Calculations on VPO5H (P-1) with r²SCAN+U yield a formation energy of -2.23 eV/atom.
Calculations on TiCu2Cs2Se4 (P4_2/mcm) with r²SCAN+rVV10 yield a formation energy of -1.15 eV/atom.
As measured, Al3Ti (DO22, I4/mmm) has a formation enthalpy of -146.4 kJ/mol (298 K). Calculations on Al3Ti (I4/mmm) with DFT-r2SCAN yield a formation energy of -0.44 eV/atom.
With r²SCAN+U, we obtain for MoY3O6 (R-3) a formation energy of -3.47 eV/atom.